Relaxed structures from a DFT study of Ga on Hf's site near the interface of amorphous HfO2 on amorphous In3GaZn2O8

They can include metastable forms and reference structures, such as a clean host or a free molecule. Learned potentials proposed many of the starting structures, and made any amorphous part.

A periodic cell (Ga21Hf79In60O320Zn40, net moment 1 μB), relaxed in HSE06:
520
Lattice="11 11 0 -11 11 0 0 0 26.6804" pbc="T T T"
In 1.719 9.247 0.281
O 4.34 16.798 0.325
In 1.701 20.245 0.261
O 4.315 5.775 0.365
O -5.931 11.032 0.514
O 5.056 11.022 0.528
O -7.533 8.298 0.707
O 3.479 8.29 0.736
Ga 0.83 15.091 0.747
Ga 0.857 4.082 0.75
O -0.477 5.4 0.92
O -0.488 16.427 0.925
In -1.341 1.827 0.955
In -1.35 12.843 0.953
O 0.408 7.794 1.128
Zn -5.884 12.886 1.081
Zn 5.082 12.878 1.109
O 0.358 18.835 1.123
O -3.965 5.314 1.424
Zn -4.097 7.398 1.4
Zn 6.9 7.37 1.382
O -3.926 16.289 1.36
O -3.556 9.708 1.451
O 7.412 9.695 1.473
O -2.146 7.362 1.565
O -2.16 18.368 1.575
In -1.388 9.408 1.789
In -1.389 20.406 1.789
O 0.619 2.59 1.907
In -6.141 9.528 1.943
O 0.702 10.226 1.905
In -9.066 11.953 1.899
In 1.911 11.951 1.931
O 0.617 13.602 1.92
O 0.707 21.245 1.899
O 1.939 5.069 1.986
In 4.879 9.524 1.971
O 1.937 16.089 1.955
In 3.652 6.532 2.142
In 3.654 17.545 2.104
In -2.1 5.279 2.349
Zn -3.771 11.422 2.334
Zn 7.226 11.422 2.335
Ga 0.728 6.463 2.407
O -7.41 13.162 2.41
O 3.57 13.159 2.435
Zn -5.07 15.147 2.351
Zn 5.935 15.138 2.432
In -2.097 16.283 2.364
Ga 0.715 17.485 2.381
O -1.754 11.428 2.479
O 9.24 11.42 2.481
O -4.537 13.298 2.504
O 6.455 13.293 2.517
O -5.618 7.638 2.745
O -1.813 3.22 2.769
O 5.393 7.62 2.75
O -1.815 14.225 2.778
O -7.876 10.421 2.91
O 3.119 10.411 2.92
O 2.104 18.386 3.24
Zn 3.043 3.813 3.272
O 2.106 7.37 3.28
Zn 3.02 14.834 3.254
O 4.631 5.031 3.427
O 4.604 16.05 3.431
O -5.232 10.709 3.547
O 5.764 10.714 3.567
O -0.514 5.985 3.66
In 1.523 9.268 3.697
O -0.508 17.003 3.657
In 1.526 20.279 3.683
Zn -6.788 11.855 3.839
O -0.757 9.111 3.883
Zn 4.201 11.85 3.854
O -0.752 20.117 3.882
In 0.013 3.359 4.002
Zn -3.236 13.469 3.97
Zn 7.779 13.461 3.974
In 0.01 14.352 4.005
O -3.111 5.634 4.237
O -3.109 16.636 4.241
O 0.647 1.298 4.326
O 0.655 12.284 4.319
In -1.071 11.13 4.522
In 9.933 11.13 4.526
In -5.244 6.587 4.653
In 5.772 6.576 4.656
In -1.781 7.4 4.665
O 1.854 15.003 4.748
In -1.773 18.409 4.668
O 1.862 3.996 4.753
O -3.738 8.106 4.865
O 7.268 8.105 4.878
O -3.006 11.689 4.935
O 7.999 11.688 4.941
In -4.386 9.943 5.324
In 6.617 9.941 5.335
O -7.543 12.312 5.501
O 3.452 12.31 5.515
O -1.2 3.684 5.635
O -1.195 14.686 5.641
O 3.82 6.907 5.664
O -9.172 9.307 5.734
O 1.828 9.303 5.745
O -3.932 14.105 5.688
O 7.063 14.105 5.685
O 3.811 17.911 5.66
Ga -2.913 4.665 5.852
Ga -2.907 15.664 5.856
In 2.596 5.262 6.22
In 2.592 16.262 6.217
O -4.69 5.525 6.347
O -6.277 9.707 6.323
O 4.724 9.706 6.331
In -9.485 12.109 6.258
In 1.512 12.099 6.263
O -4.685 16.521 6.354
O -1.115 7.909 6.55
Ga -7.67 8.471 6.505
Ga 3.334 8.466 6.511
O -0.374 11.016 6.532
O 10.632 11.015 6.535
O -1.11 18.911 6.555
Ga -6.756 11.405 6.911
Ga 4.243 11.402 6.921
In -3.386 12.429 6.947
In 7.612 12.431 6.949
Zn -5.494 14.601 6.876
Zn 5.503 14.6 6.874
Zn 0.296 9.157 6.977
Zn 0.304 20.159 6.977
O -3.575 10.366 7.202
O 7.427 10.367 7.21
O -5.445 12.574 7.396
O 5.554 12.573 7.399
O 3.831 4.263 7.493
O -2.195 5.297 7.456
O 1.012 5.497 7.481
O 3.83 15.266 7.491
O -2.192 16.298 7.46
O 1.013 16.495 7.486
In -0.435 3.957 7.662
In -0.433 14.958 7.668
O 0.838 2.236 7.921
Ga -1.86 7.029 7.94
O -8.277 11.277 7.911
O 2.722 11.273 7.92
O 0.836 13.231 7.924
Ga -1.858 18.031 7.943
O -1.931 2.301 8.069
O -1.932 13.301 8.07
Zn -4.647 6.051 8.169
O 2.803 8.099 8.242
Zn -4.641 17.051 8.173
O 2.796 19.102 8.235
In -0.714 11.566 8.572
In 10.288 11.563 8.569
O -3.471 7.545 8.736
O 7.531 7.548 8.74
O -4.672 15.08 8.811
O 6.327 15.079 8.808
O 0.462 9.752 8.865
O 0.466 20.75 8.868
Zn 1.465 6.707 8.974
Zn 1.464 17.707 8.978
In -3.977 9.651 9.083
In 7.024 9.653 9.091
O -0.599 7.007 9.288
O -0.601 18.003 9.292
Zn -5.583 12.32 9.411
Zn 5.418 12.319 9.416
Zn -8.878 12.919 9.358
Zn 2.122 12.915 9.361
In 4.299 4.459 9.54
In -8.394 9.773 9.523
In 2.6 9.77 9.529
In 4.296 15.459 9.54
O -5.986 10.388 9.568
O 5.014 10.386 9.575
In -2.987 3.35 9.747
O -1.976 10.032 9.736
O 9.027 10.029 9.74
O 7.285 12.25 9.731
O -3.717 12.255 9.732
O -0.974 4.223 9.788
O -5.743 6.412 9.827
O 5.259 6.413 9.829
In -2.988 14.351 9.753
O -0.974 15.221 9.794
O -7.023 13.45 9.886
O 3.977 13.449 9.887
O 2.652 5.643 10.246
O 2.65 16.641 10.248
Ga -0.51 8.788 10.257
Ga -0.509 19.784 10.26
O -0.586 1.183 10.52
O -0.588 12.183 10.524
O 1.318 8.024 10.707
O -8.694 11.434 10.739
O 2.306 11.432 10.745
O 1.308 19.014 10.715
Ga -1.211 5.89 10.775
Ga -1.211 16.888 10.782
In -4.007 7.04 10.981
In 6.994 7.04 10.985
In 3.765 7.17 11.13
In 3.765 18.164 11.138
O 1.64 2.95 11.182
O -3.002 5.255 11.164
O -4.364 9.058 11.152
O 6.637 9.059 11.162
O 1.639 13.949 11.186
O -3.003 16.254 11.169
O -1.848 7.648 11.323
In -2.491 11.571 11.254
In 8.513 11.571 11.254
O -1.849 18.646 11.328
O -7.436 9.134 11.515
O 3.566 9.135 11.534
Ga -5.846 10.115 11.531
Ga 5.155 10.119 11.537
In -0.398 3.015 11.576
In -0.399 14.013 11.582
O -2.492 2.696 11.768
Zn -10.254 11.364 11.843
Zn 0.746 11.371 11.85
O -2.493 13.695 11.777
In -7.448 12.907 11.919
In 3.553 12.909 11.922
O 4.034 4.054 12.114
In 2.023 4.769 12.101
O -0.211 9.674 12.082
O 4.033 15.055 12.112
In 2.02 15.77 12.107
O -0.213 20.669 12.091
O -0.135 5.22 12.162
O -5.585 11.871 12.22
O 5.415 11.874 12.225
O -0.142 16.213 12.175
O -5.599 6.736 12.545
O 5.394 6.742 12.544
In 1.31 8.309 12.779
In 1.295 19.293 12.786
Zn -2.965 4.199 12.904
Zn -2.957 15.2 12.915
O -2.951 10.686 13.029
O 8.054 10.691 13.032
In -1.89 8.784 13.079
In -1.896 19.781 13.084
O -0.18 1.502 13.153
O 2.587 6.582 13.164
O -0.175 12.506 13.164
O 2.596 17.583 13.161
Ga 4.962 5.091 13.272
Ga 4.965 16.084 13.273
O -8.384 11.998 13.563
O 2.618 12.006 13.568
O -5.808 9.841 13.652
O 5.199 9.851 13.674
O -4.615 15.101 13.806
O 6.384 15.089 13.808
O 1.224 3.92 13.944
O -0.311 7.479 13.854
O -0.321 18.463 13.868
Zn -5.138 8.039 13.982
Zn 5.861 8.042 13.98
O 1.231 14.927 13.951
O -3.277 7.746 14.111
O 7.72 7.737 14.111
Hf -4.647 11.402 14.2
Hf 6.354 11.414 14.212
Zn -7.635 10.35 14.318
Zn 3.37 10.365 14.331
O -1.811 4.588 14.415
Hf -0.036 5.568 14.364
O -1.832 15.6 14.444
Hf -0.048 16.553 14.384
O 2.227 8.77 14.639
O 2.22 19.759 14.64
Hf 1.184 2.022 14.676
Zn 9.783 11.729 14.697
Zn -1.213 11.752 14.712
Hf 1.192 13.029 14.689
O 4.318 5.306 15.011
O 4.31 16.297 15.008
O -5.782 12.929 15.094
O 5.208 12.927 15.107
Hf 3.12 6.998 15.339
Hf 3.121 17.993 15.34
O -10.515 10.948 15.392
O 0.489 10.967 15.41
O -2.933 11.482 15.389
O 8.069 11.464 15.393
Zn -2.714 6.725 15.583
Zn -2.711 17.71 15.579
O -0.557 2.442 15.663
O -6.119 7.97 15.676
O 4.883 7.975 15.676
O -0.553 13.478 15.658
O 1.48 5.897 15.809
Hf -5.18 14.902 15.773
Hf 5.815 14.903 15.781
O 1.476 16.901 15.82
O -0.995 5.954 16.245
O -5.151 10.743 16.155
O 5.861 10.766 16.187
O -8.536 13.372 16.219
O 2.462 13.375 16.238
O -7.885 10.704 16.279
O 3.122 10.714 16.291
O -1 16.941 16.282
Hf -1.746 3.867 16.435
O -4.052 5.455 16.392
O -3.527 13.824 16.413
O 7.478 13.817 16.398
O -4.038 16.441 16.416
Hf -1.749 14.866 16.486
Hf -9.635 9.736 16.677
Hf 1.374 9.74 16.683
Hf -6.674 12.208 16.818
Hf 4.336 12.214 16.852
O -3.366 7.942 17.077
O 7.639 7.942 17.067
O 2.456 7.824 17.238
Hf -5.197 8.936 17.202
Hf 5.811 8.936 17.196
O 2.461 18.826 17.243
Hf -3.218 11.934 17.316
Hf 7.781 11.93 17.319
O -6.352 14.414 17.341
O 4.651 14.401 17.35
O -0.212 8.294 17.387
O -0.21 19.298 17.381
O 0.14 4.126 17.592
Hf 0.646 6.423 17.63
O 0.143 15.129 17.629
Hf 0.659 17.43 17.644
O -1.54 10.696 17.672
O 9.469 10.7 17.673
Hf 2.016 3.326 17.894
Hf 2.031 14.328 17.915
O -1.753 2.095 18.243
O -2.357 4.672 18.216
O -1.73 13.109 18.199
O -5.09 12.262 18.271
O 5.938 12.278 18.329
O -2.371 15.662 18.301
Hf -1.961 19.826 18.338
Hf -3.915 6.03 18.357
O -5.695 7.394 18.439
O 5.317 7.386 18.438
Hf -1.961 8.818 18.355
Hf -3.941 17.029 18.368
O -6.508 9.896 18.532
O 4.507 9.891 18.529
O -3.785 10.039 18.524
O 7.219 10.037 18.517
O -9.713 10.684 18.473
O 1.294 10.678 18.479
O 2.193 5.185 18.709
O -7.644 12.897 18.668
O 3.365 12.896 18.692
O 2.191 16.2 18.716
O 0.896 2.15 19.115
O 0.909 13.143 19.116
Hf -0.514 0.585 19.229
Hf -0.5 11.58 19.205
O 5.981 15.817 19.334
Hf -0.939 3.698 19.432
Hf -7.358 8.158 19.423
Hf 3.654 8.162 19.439
Hf -5.773 13.97 19.408
O -4.986 15.775 19.368
O -0.291 5.903 19.504
O -2.647 7.197 19.507
Hf 5.237 14.008 19.457
Hf -0.928 14.697 19.459
O -0.307 16.907 19.517
O -2.67 18.211 19.504
O 1.557 7.741 19.78
O 1.528 18.737 19.761
O -0.963 9.486 19.997
Hf -5.099 10.713 20.034
Hf 5.891 10.719 20.021
O -0.977 20.482 20.001
Hf -8.509 11.687 20.083
Hf 2.487 11.712 20.121
O -4.158 13.308 20.403
O 6.826 13.453 20.511
Hf 1.561 5.794 20.634
O -1.174 12.961 20.647
Hf 1.546 16.792 20.644
O -1.165 1.964 20.7
O -2.276 4.521 20.728
O 3.684 6.548 20.663
O -6.497 12.041 20.711
O 4.511 12.053 20.74
O 3.634 17.565 20.681
O -8.288 9.735 20.767
O 2.73 9.752 20.768
O -5.939 9.037 20.91
O 5.079 9.036 20.909
O -2.217 15.522 20.916
O 0.494 4.014 21.033
O -10.366 11.206 21
O 0.618 11.206 21.003
O 0.513 14.991 21.023
Hf -1.675 6.356 21.141
Hf -1.673 17.401 21.106
Hf 0.726 9.095 21.203
O -6.617 14.669 21.165
O 4.294 14.698 21.163
Hf 0.716 20.09 21.205
O -3.69 10.616 21.401
O 7.332 10.649 21.354
O -8.7 12.951 21.703
O 2.275 12.936 21.756
O 0.137 6.985 21.886
Hf -3.549 14.325 21.923
O 0.117 18.004 21.879
Hf 7.492 14.505 21.994
Hf 0.317 2.166 22.08
O -2.934 7.614 22.107
Hf 0.252 13.156 22.097
O -2.916 18.616 22.141
Hf 4.465 5.468 22.23
Hf 4.394 16.498 22.255
O -4.586 5.221 22.395
O -4.485 16.17 22.437
O 2.311 5.646 22.524
Hf -7.107 9.139 22.611
Hf 3.939 9.138 22.623
O 2.248 16.636 22.55
Hf -2.772 9.524 22.678
Hf 8.218 9.559 22.656
Hf -6.857 13.143 22.658
Hf 4.144 13.157 22.662
O 2.005 8.555 22.827
O -0.749 9.404 22.804
O 1.962 19.539 22.838
O -0.762 20.422 22.801
O -2.128 5.372 23.075
O -6.799 11.042 23.115
O 4.219 11.035 23.127
O -2.167 13.396 23.073
O -4.829 13.339 23.24
O -1.965 16.422 23.209
O -2.09 2.638 23.268
O -6.207 7.377 23.281
O 4.912 7.36 23.258
O 6.201 13.379 23.253
O 4.053 4.052 23.635
O 0.61 0.696 23.72
O 0.61 11.679 23.724
O 4.036 15.053 23.655
O 0.442 3.268 23.815
Hf -3.719 6.591 23.805
Hf 1.376 6.859 23.813
O 0.351 14.241 23.826
Hf -3.834 17.677 23.815
Hf 1.304 17.842 23.835
O 7.199 8.752 24.215
O 8.634 10.947 24.228
O -3.71 8.644 24.268
O -2.367 10.878 24.281
Hf -1.267 4.231 24.55
Hf -3.394 12.731 24.616
O -7.767 12.838 24.572
O 3.212 12.823 24.568
Ga -1.096 15.16 24.649
Hf -0.461 10.245 24.698
Hf 7.55 12.726 24.668
Hf -0.485 21.265 24.691
O -7.238 9.217 24.84
O 3.781 9.194 24.846
O -0.046 5.922 24.908
O -4.835 11.222 24.924
O -0.171 16.868 24.897
O -5.234 5.82 25.006
O 5.722 5.786 25.037
O 2.838 6.313 25.029
O 6.137 11.249 24.955
O 2.786 17.326 25.055
O 0.617 8.509 25.247
O 0.559 19.481 25.235
Hf 1.189 1.922 25.256
Hf -6.842 11.128 25.258
Hf 4.134 11.122 25.269
Hf 1.169 12.909 25.258
O -2.807 14.607 25.264
O -2.951 3.528 25.476
O -2.564 6.254 25.482
O -2.716 17.523 25.484
Hf 3.916 4.34 25.613
Hf -6.508 7.409 25.588
Hf 3.854 15.353 25.622
Hf 4.479 7.394 25.652
Hf -3.684 9.931 26.061
Hf 7.293 9.933 26.082
O -0.127 0.589 26.19
O -0.384 3.138 26.205
O -1.678 9.157 26.223
O -0.133 11.584 26.196
O -0.379 14.149 26.224
Zn -4.077 15.693 26.208
O -1.706 20.203 26.217
O 2.201 3.526 26.283
Zn -4.232 4.696 26.303
O 2.173 14.518 26.281
Hf -0.955 7.119 26.364
O -5.639 14.209 26.393
O 5.27 14.211 26.429
Hf -1.019 18.12 26.354
O 6.052 8.322 26.55
O -8.604 11.288 26.492
O 2.393 11.288 26.512
O -4.956 8.335 26.551
O -3.014 12.036 26.588
O 7.977 11.986 26.616
